ordered Hf0.5Ti0.5Zr2Ga2 [P4/m, No. 83]; BLYP (remark: doubtful: it includes the strain energy of another functional's geometry); ΔH_mix relative to HfZr2Ga2 (P4/mbm) and TiZr2Ga2 (P4/mbm) 3.921 meV atom⁻¹